DFT results

We ran DFT-r2SCAN on Co migration by the interstitial mechanism in Ta [P42/mnm] (remark: not checked against measurements) and found that its highest saddle-point energy along the Co diffusion path relative to bulk Co is 2.62 eV.
We ran DFT-HSE06 on a Sb–N defect pair (Sb_Ge–N_Ge) in diamond-cubic germanium (trigonal C_3v center with net charge 0, cell parameters taken from experiment) and found that its mean N–Ge distance over 3 neighbors of the defect N atom in a 64-site cell with one k-point is 1.941 Å.
When the reaction SiMe2(NMe2)2 → SiMe2(NMe2)* + NMe2* (SiMe2(NMe2)2 = bis(dimethylamino)dimethylsilane) on OH-terminated amorphous Ta2O5 (4.7 OH nm⁻²) (cell footprint 1.27 nm², gas pressure set to 10 Pa) is calculated with transition-state theory on optB88-vdW//r2SCAN+rVV10 (remark: r2SCAN+rVV10 missed its lab check on sticking probabilities; one patch of a glass that a learned potential made; the slab has a lower form; with estimated vibrations), the log10(k/s⁻¹) from the adsorbed state at 250 °C is 3.6.
We ran binary-encounter-Bethe (BEB) theory on Hartree-Fock orbitals with an ωB97M-V threshold on gaseous AlCl2(SH) (name: dichloro(sulfanyl)aluminium) (remark: not checked against measurements) and found that its peak value of the total electron ionisation cross-section Q_ion is 12.2 Å² and its electron energy at which the ionization cross section peaks is 66 eV.
When the reaction Ir(MeCp)(cod)(g) + 28 HCOOH(g) → Ir(s) + 42 CO(g) + 47/2 H2(g) + 14 H2O(g) (cod: 1,5-cyclooctadiene) is calculated with ωB97M(2) with measured sublimation enthalpies (remark: the same calculation in ωB97M-V missed its lab check), the ΔH_rxn(298 K) is 26.41 eV.
When the reaction Ru(C6H6)(chd) → C12H13Ru* + H* (by C-H scission, and then H2O leaves to the gas, taking the surface's OH with it; Ru(C6H6)(chd) = (benzene)(1,3-cyclohexadiene)ruthenium) on Cu2O(100) slab with 5.6 bridge-bonded OH per nm² (native Cu oxide model) (simulation cell cross-section 1.43 nm²) is calculated with HSE06-D3(BJ)//r2SCAN+rVV10 (remark: r2SCAN+rVV10 missed its lab check on barriers; a lower path may exist), the reaction barrier from the adsorbed state is 1.70 eV and the ΔE‡ relative to the separated reactants is 0.62 eV.
When a native Ga interstitial in beta-gallium oxide [C2/m] (total magnetic moment 0 μB for q = +3 and 1 μB for q = +2) is calculated with DFT-HSE06 (remark: one charge is never the lowest (negative U); the host also self-traps holes; such barriers missed their lab check, and real ones can be far lower), the ΔEb for hole capture, q = +2 (classical, from potential energy curves along the configuration coordinate) is 0.84 eV.
When the band of the antisymmetric C-H stretch of CH2 bonded to C and Zn (one mode per cell) at the reacting site after the step O-H* + ZnEt2 → O-ZnEt* + C2H6 on hydroxylated monoclinic HfO2(-111), with 2.3 terminal OH and 2.3 bridging OH per nm² (1.3 nm² cell) is calculated with rev-vdW-DF2 (remark: such values missed their lab check in r2SCAN+rVV10; the product may have lower forms), the ω_harm is 2988 cm-1.
When a free-standing (001) film of 4 cation layers cut from polar orthorhombic (Pca21) Hf0.5Zr0.5O2 (polar axis c, Hf and Zr in alternate planes, bare, faces named by its polarization as cut) is calculated with r2SCAN+rVV10 (remark: not checked against measurements; the film left that phase as it relaxed, and what it became depends on the search), the mean metal–ligand bond distance ⟨d⟩ in metal layer 1 numbered from the positive polar face is 2.058 Å, the mean metal–ligand bond distance ⟨d⟩ in metal layer 2 numbered from the positive polar face is 2.113 Å, the mean metal–ligand bond distance ⟨d⟩ in metal layer 3 numbered from the positive polar face is 2.113 Å and the mean metal–ligand bond distance ⟨d⟩ in metal layer 4 numbered from the positive polar face is 2.058 Å.
When Al-substituted rutile TiO2 (8-f.u. supercell, 2 Al_Ti, 1 oxygen vacancy) (most stable candidate in the search, 0% biaxially strained (101) layer with monoclinic Cm symmetry) is calculated with r2SCAN+rVV10 (remark: not checked against measurements), the fractional contribution of oxygen to the valence band edge is 0.98, the Ti character of the CBM is 0.89 and the O character of the CBM is 0.09.
When the reaction Si-H + NH3 → Si-NH2 + H2 of one molecule with one Si-H bond in amorphous Si44N62H26 (a model of SiN:H at 20 at.% H concentration) (for one reaction site picked to give a low-energy product, where H bonded to 1 Si is displaced from Si bonded to 1 H and 3 N, breaking a 1.49 Å bond) is calculated with r2SCAN+rVV10 (remark: this method missed its lab check on reaction energies; the glass is a bond-switching model; other bonds change too), the energy change on reaction (starting from the free gas and the empty glass, by-product lost to the gas phase, negative if energetically favoured) is -0.93 eV.
When thermal ALD of Al3Ti on Al-terminated Al3Ti(110) using TiCl4, Al(CH3)2Cl and H2 in sequence (doses: 10 Pa for 2 s then 100 Pa for 10 s then 100 Pa for 10 s, with 5 s purges) is calculated with a mean-field microkinetic model on rev-vdW-DF2 (worse than guessing on published processes) (remark: this model missed its lab check; saturation is unsure, as dense layers rebuild the surface; no growth of Al3Ti, with solid TiC favoured; that may be false, as this functional puts deposition too far uphill), the net GPC (Al, 100 °C) is 0.00 atoms/nm² and the net GPC (Ti, 100 °C) is 0.00 atoms/nm².
When a C atom (bonded to 3 H and C; one of 4 alike) of intact adsorbed Si(OEt)4 on bare NiAl(110) (coverage 1.08 per nm²) is calculated with PBEsol ΔSCF on r2SCAN+rVV10 geometries (remark: its lab check passed, but had no case like this; partly dissociated, with a bond stretched by over 18%; the hole is probably overscreened in this small cell), the C 1s core-level binding energy relative to EF (calibrated against one experimental peak) is 285.01 eV.
We ran DFT-r2SCAN on an O atom (bonded to 1 In, 1 Ga and 1 Zn; 3.76 Å from the defect) at interstitial H (charge +1; as a hydroxyl; nearest metals Ga at 2.4 Å, In at 2.7 Å, Ga at 2.8 Å, Zn at 2.9 Å and Ga at 2.9 Å) in amorphous InGaZnO4 of low density (5.53 g/cm³) (remark: not checked against measurements; a learned potential made the glass; without the cell's charged background, about 0.2 eV higher per unit of positive charge; with the core hole its sign may differ) and found that its initial-state O 1s binding energy relative to the average for oxygen in the defect-free film is -0.35 eV and its O 1s BE shift (initial state only, same atom, defective minus pristine) is 0.03 eV.
We ran RPBE//rev-vdW-DF2 on the tungsten (110) surface with adsorbed SiH3 (cell cross-section 1.14 nm^2) (remark: lies above a mixture of thinner and denser layers in rev-vdW-DF2) and found that its adlayer formation energy per adsorbate at 1.8/nm², with gaseous SiH4 and H2 as reference states is -1.90 eV and its adlayer formation energy per adsorbate at 2.6/nm², with gaseous SiH4 and H2 as reference states is -1.87 eV.
We ran ωB97X-D3(BJ) on gaseous HfF4(NMe3)⁺ (doublet, in loosely held pieces, cation of: tetrafluoro(trimethylamine)hafnium) and found that its Hirshfeld charge on Hf is 1.09 e, its lowest Hirshfeld partial charge on any F atom is -0.26 e, its Hirshfeld charge of the most positive fluorine atom is -0.25 e, its Hirshfeld spin population on the Hf atom is 0.00 and its Hirshfeld atomic spin population of each F is 0.00.
When a Hf atom (in Br2Hf; bonded to 2 Br, and to 2 O of the surface) of the adsorbed product of the step O-H* + O-HfBr3* → (O)2HfBr2* + HBr (earlier: HfBr4 binds at O-H and loses Br as HBr) on amorphous SiO2 with 4.1 OH per nm² (coverage 0.69 per nm²) is calculated with PBEsol ΔSCF on r2SCAN+rVV10 geometries (remark: its lab check passed, but had no case like this; one small patch, and a learned potential made the glass; the surface is metastable, as it has a lower form; its calibration, in a metal, may not carry over; the product may have lower forms; less sure for a transition metal in a compound), the Hf 4f7/2 binding energy (referenced to the vacuum level of the adsorbate-free surface, calibrated to one measured line) is 22.77 eV.
We ran HSE06 on r2SCAN geometries on an In atom (bonded to 5 O at 2.04 to 2.24 Å) in amorphous In-Ga-Zn-O (In:Ga:Zn = 3:1:2) (defect-free, melt-quenched sample 4) (remark: such values missed their lab check, which had only other elements; a learned potential made the glass) and found that its ¹¹⁵In C_Q is 350 MHz.
We ran DFT-r2SCAN on interstitial N in HfSi (hafnium monosilicide) [Pnma] and found that its Ω_rel (supercell size: 192 sites) is 7.4 Å3, its d_min(defect–Si) is 2.04 Å and its Bader charge on the N point-defect atom is -1.84 e.
We ran r2SCAN+rVV10 on the reaction Si-CH3 + HCl → Si-Cl + CH4 of one molecule with one Si-CH3 bond in organosilicate glass (SiCOH) with CH3/Si = 1/3 (Si30C10O55H30 model) (one site picked for a low-lying TS, d(Si–C) = 1.84 Å, attacked Si bound to 3 O + 1 C, leaving C to 3 H + 1 Si, ∠Si–C–X = 110°, 111°, 112°) (remark: not checked against measurements; the glass is a bond-switching model) and found that its encounter complex energy relative to the infinitely separated molecule and glass is -0.40 eV.
We ran r2SCAN + Landauer transport on Mg_Si at the (112)[1-10] STGB in C11b MoSi2 (1.22 solute atoms/nm²) (remark: this method missed its lab check on pure metals' clean boundaries; the functionals differ widely on the added resistance; may not be converged; sensitive to the cell, as the crystal has few channels) and found that its solute-induced increase in specific grain boundary resistance is 2.5 fΩ m², its specific resistance (resistance × area) is 17.4 fΩ m², its mean electron reflectivity is 69.3 % and its Landauer G/A is 0.03990 ×10¹⁵ S/m².
We ran B2GP-PLYP-D3(BJ)//ωB97X-D3(BJ) on the formation of the CHCl⁺/F⁻ ion pair in electron collisions with free CHFCl molecules (remark: not checked against measurements) and found that its thermodynamic threshold energy at 0 K is 10.52 eV.
When Mo_4/RuO2(110) (clean surface) (unreacted with the surface) is calculated with r2SCAN+rVV10 (remark: this method missed its lab check; rests on an intact structure that is metastable against reacting with the surface; the slab's magnetism may be an artefact; the flat form isn't level), the energy of the heaped or upright form less the flat-lying form is 0.52 eV.
When an O atom (bonded to 2 Ga and 1 Zn; 3.09 Å from the defect) at interstitial H (charge -1; as a hydroxyl; nearest metals Ga at 2.3 Å, Ga at 2.8 Å, In at 2.9 Å, Zn at 2.9 Å and In at 3.3 Å) in amorphous In-Ga-Zn oxide (In:Ga:Zn = 2:2:1) is calculated with DFT-r2SCAN (remark: not checked against measurements; a learned potential made the glass; metals trap two of the electrons, and in HSE06 such forms are almost never as stable as charge +1; includes a lasting rearrangement of the glass; without the cell's charged background, about 0.2 eV higher per unit of positive charge; with the core hole its sign may differ), the initial-state O 1s binding energy relative to the average for oxygen in the defect-free film is 0.04 eV and the O 1s BE shift (initial state only, same atom, defective minus pristine) is 0.14 eV.
When an In atom (bonded to 5 O; 3.87 Å from the defect) at an O vacancy (charge 0; the missing O was bonded to 2 In and 2 Ga; nearest metals In at 2.1 Å, In at 2.1 Å, Ga at 2.1 Å, Ga at 2.4 Å and In at 3.5 Å) in amorphous In-Ga-Zn-O (In:Ga:Zn = 3:2:1) is calculated with LAK on r2SCAN geometries (remark: such values missed their lab check, which had only other elements; a learned potential made the glass), the ¹¹⁵In C_Q is 279 MHz.
We ran B2GP-PLYP-D3(BJ)//ωB97X-D3(BJ) on the gas-phase dissociation SeCl(SMe) → SeCl + SMe (remark: not checked against measurements) and found that its 0 K bond dissociation energy is 2.40 eV.
When the reaction Ta(NH2)Cl* → Ta(NH2)* + Cl* on N-terminated ε-TaN(10-11) is calculated with rev-vdW-DF2 (remark: this method missed its lab check), the activation energy (Ea) relative to the adsorbed reactant state is 0.63 eV.
We ran ωB97M-V//ωB97X-D3(BJ) on the gas-phase dissociative ionization e⁻ + Zr(iPr)(OMe)3 → Zr(iPr)(OMe)2⁺ (rearranged) + OCH3 + 2 e⁻ (remark: not checked against measurements) and found that its thermodynamic threshold energy at 0 K is 10.47 eV.
When a top Zn atom (originally bonded to 3 O) carrying 2 HCOO (the surface has 2 H on its O atoms) on bare wurtzite ZnO(10-10) (1.34 nm² cell) is calculated with r2SCAN+rVV10 (remark: a state may be metastable), the Bader charge of the Zn atom is 1.37 e, the summed ligand Bader charge is -1.45 e, the outward relaxation of the Zn atom is 0.59 Å, the shortest zinc–surface bond length is 1.98 Å and the CN of Zn to the surface (remaining bonds, excluding ligands) is 3.
When the reaction InCl(OH)2(g) + e⁻ → InCl(OH)⁻(g) + OH(g) is calculated with PBE0-D3(BJ)//ωB97X-D3(BJ) (remark: not checked against measurements), the thermodynamic threshold energy at 0 K is 0.51 eV.
When a surface Cu atom (bonded to 9 Cu, and to O of the adsorbate; 0.1 Å above the adsorbate-free surface's top heavy atom) beside intact adsorbed acetylacetone (enol) on bare Cu(111) (coverage 1.14 per nm²) is calculated with r2SCAN+rVV10, the minimum bond distance r_min(Cu–Cu) is 2.53 Å, the upper end of the Cu–Cu bond-length range is 2.56 Å and the Cu(surface)-O(adsorbate) bond distance is 2.27 Å.
When the recoil ejection of SiCl3 from the surface of initially clean asymmetric-dimer Si(100)-p(2×2) with Cl added to a coverage of 8.5 × 10¹⁴ atoms/cm² (outward momentum normal to the surface imparted to the entire SiCl3 moiety, attached via 1 Si–Si bond with its Si lying 1.35 Å beneath the topmost atom, 1.18 nm² simulation cell, 0 K) is calculated with RPBE on r2SCAN geometries (remark: the same calculation in r2SCAN missed its lab check on differences between elements' cohesive energies), the rigid separation energy of neutral SiCl3 from the surface (no atoms relaxed) is 1.91 eV.